DFT results

DFT-PBEsol gives Ni<sub>2</sub>AuCuIn<sub>8</sub> intermetallic in P422 (remark: without LO-TO splitting) a highest-frequency Γ mode without LO–TO splitting of 210 cm^-1. PBE0 predicts that Bi3CuSiSe7 in P63 has a calculated lowest direct bandgap of 2.675 eV. r2SCAN+SOC predicts that Zr<sub>3</sub>W<sub>2</sub> intermetallic in I4/mmm ([001] axis strained uniaxially by +0.8%) has a mean density of states in a window of roughly ±0.2 eV centred on E<sub>F</sub> of 1.426 states/eV per atom, an energy difference ΔE with respect to the unstrained lattice of 0.208 meV per atom and a uniaxial tensile stress (negative in compression) of 0.589 GPa. HSE06+D3 predicts that the tantalum selenide Ta<sub>2</sub>Se<sub>5</sub> in Pmmn (-2% (001) biaxial strain) has an electron effective mass of 0.43 m₀. DFT-HSE06 gives TaPd<sub>6</sub>Al intermetallic in P4/mmm ([001] axis strained uniaxially by +1%) a mean density of states in a window of roughly ±0.2 eV centred on E<sub>F</sub> of 0.104 states/eV per atom. DD-r2SCANH predicts that Mn<sub>2</sub>SiSe<sub>4</sub> in I-42m has a magnetic moment of 0.00 μB per atom. DFT-r2SCAN gives LaZrPt2Ge2 in P-3m1 (on the lattice of LaZrNi2Ge2) a nearest-neighbor distance averaged over all atoms of 2.608 Å and a ⟨d<sub>NN</sub>⟩ (Pt site, 7-fold coordination) of 2.681 Å. HSE06+D3(BJ) predicts that alpha-SeO<sub>2</sub> (at 4.5 gigapascals) has a calculated lowest direct bandgap of 5.157 eV and an optical transition energy (median) of 8.599 eV.